Computed values

According to r2SCAN molecular dynamics, one impact of a neutral 25 eV Ar atom on clean monoclinic HfO2(-111) surface (incident at 30° from the normal, on a line that passes 1.97 Å from O 1.0 Å below the top and 0.48 Å from Hf 1.5 Å below the top, slab at 0 K, depths below the host's highest atom, negative above it) (remark: one trajectory, not a mean) has a kinetic energy of the substrate at t = 37.4 fs of 2.68 eV, a kinetic energy of the substrate at t = 41.6 fs of 7.02 eV, a kinetic energy of the substrate at t = 59.2 fs of 7.37 eV, a kinetic energy of the substrate at t = 67.3 fs of 5.66 eV, a kinetic energy of the substrate at t = 75.4 fs of 4.67 eV and a kinetic energy of the substrate at t = 91.6 fs of 4.06 eV.